We ran DFT (PBEsol) on ordered Ga0.5Al0.5Sb in P3m1 and found that its compression modulus is 52 GPa.
We ran SevenNet-l3i5 (machine-learned potential) on Cd5Ni5Sr2 in P-6m2 and found that its compression modulus is 62 GPa.
We ran GFN1-xTB (tight binding) on Ga3Al3P5As in Pmm2 and found that its compression modulus is 60 GPa.
When ordered Sn0.25Si0.75 in P3m1 is calculated with DFT (LDA), the compression modulus is 78 GPa.
When Cu2MgO4Ti in P-6m2 is calculated with PET-OMat-S (machine-learned potential), the compression modulus is 135 GPa.
When AlCHfTa in P-3m1 (17% unlike-species pairs, P-3m1 ordering) is calculated with PET-OMAD-S (machine-learned potential), the compression modulus is 153 GPa.
When MgO4Sc2 in R3m is calculated with rigid-ion Morse (force field), the compression modulus is 162 GPa.
When AuSn3Zr5 in P63/mcm is calculated with SevenNet-l3i5 (machine-learned potential), the compression modulus is 104 GPa.
When CuAu-ordered Ga0.5Al0.5N in P-4m2 is calculated with MACE-MPA-0 (machine-learned potential), the compression modulus is 171 GPa.
We ran PET-OMat-S (machine-learned potential) on ordered Sn0.5Ge0.25Si0.25 in I212121 and found that its compression modulus is 48 GPa.
We ran DFT (PBEsol) on cubic CdSe in F-43m and found that its compression modulus is 52 GPa. Measurements on CdSe (P63mc) find a bulk modulus of 55 GPa.
When Ge2Nb3Si2Zr in Pmm2 is calculated with PET-OMat-S (machine-learned potential) (remark: doubtful: it relaxed to a cell whose proportions differ from the given one's by over 8%), the compression modulus is 141 GPa.
When Ga3InSe3Te in P3m1 is calculated with PBE+D3(BJ), the compression modulus is 29 GPa.
When Ti2Mo9Cu in C2/m is calculated with SevenNet-0 (machine-learned potential), the compression modulus is 216 GPa.
We ran rev-vdW-DF2 on Mo3Se2Te6W in P-6m2 and found that its compression modulus is 42 GPa.
When cubic HfO2 in Fm-3m is calculated with DFT (PBEsol), the compression modulus is 272 GPa. In experiments on HfO2 (PbCl2 type, Pnma), the bulk modulus is 340 GPa.